Simulation summary

Calculations on CuRbBr₄ [P2₁/c, no. 14] with DFT-HSE06 yield a calculated direct gap E_g^dir of 1.42 eV. With PBE0, we obtain for AcNbO4 [Cmc21] a calculated direct gap E_g^dir of 5.24 eV and a theoretical density of 7.52 g/cm^3.